## wurtzite GaN in P63mc, no. 186, chromium-on-gallium substitution, charge 0, spin 3/2, about C1 symmetry, nucleus: Ga with 4 N at 1.95 Å, 3.2 Å from the atom with the most spin
r²SCAN on HSE06 geometries results
remark: the isotropic part lacks core polarization; in a test radical the isotropic part was over 25% off the all-electron value
Fermi contact term for ⁶⁹Ga: 32.2 MHz
Ga-69 dipolar hyperfine constant A_dip (A∥ = A_iso + 2A_dip): 1.30 MHz